formula & symmetry & functional & result \\
\hline
lithium hexafluorobismuthate & R-3 & DFT-HSE06 & theoretical electronic band gap 5.18 eV \\
RbCrBr3 & Pm-3m & r2SCAN+rVV10 & maximum local moment m_max 3.64 μB; magnetization 0.33 T; magnitude of the spin polarisation P at the Fermi energy 100 %; min(E_non-FM) − E_FM 79.8 meV per magnetic atom \\
Ba2ZnOsO6 & Fm-3m & DFT-r2SCAN & mean atomic volume 13.2 Å^3/atom \\
Pb3(PO4)2 & C2/m & DFT-PBE & theoretical electronic band gap 3.41 eV \\
K2PoO3 & Cm & an optimally tuned hybrid with spin-orbit coupling & theoretical electronic band gap 4.77 eV \\
K3VO4 & I-42m & DFT-r2SCAN & theoretical electronic band gap 4.23 eV \\
K4PtTeSe4 & Pmmm & r2SCAN+rVV10 & mass density 4.64 g/cm^3; cohesive energy per atom 3.30 eV/atom \\
Rh2Al2Si & P-3m1 & DFT-r2SCAN & net magnetic moment μ 0.00 μ_B/atom \\